Computed values

DFT (PBEsol) predicts that the SrCd2Ge2 (100) surface [#139] (4.5 Å film) has an E_vac − EF of 3.42 eV.

DFT (PBEsol) gives the (11-20) surface of SnGe3S2Se2 [R3m] (3.9 Å film) an average nearest-neighbour interatomic distance of 2.495 Å, a separation of the film's two opposite outermost atomic planes of 2.232 Å and a minimum interatomic distance of 2.430 Å.

DD-PBE0 gives a neutral silicon-on-titanium antisite defect in TiSi4C5 [#44] (50-atom cell) a theoretical largest spacing between adjacent energy levels near the Fermi level of 2.041 eV and a theoretical E_LUMO − E_HOMO of 2.041 eV.

HISS gives the (010) surface of Hf2N2Se [Immm] (12.3 Å film) an ionisation energy of 6.14 eV.

DFT (LDA) gives a neutral vacant indium site in LiPtIn2 [#225] (32-atom cell, from the pure elements) (remark: doubtful: it includes the strain energy of another functional's geometry) a defect formation enthalpy ΔHf of 0.65 eV.

DFT (PBEsol) predicts that BaPdIn [#198] has a minimum optical phonon frequency ω_min at the Γ point (imaginary modes negative) of 37.68 cm⁻¹.

DFT (r2SCAN) gives the RhZnSn (110) surface [#216] (6.4 Å film) an E_vac − EF of 4.46 eV.

DFT (r2SCAN) gives a lead substitutional on gallium in Pd7GaAs2 [#139] (1 in 5) a unit cell dimension a of 3.983 Å, a c-axis length of 20.24 Å, an average nearest-neighbor distance at the 12-coordinate dopant site of 2.865 Å and a per-atom volume change ΔV/V0 of 1.191 %.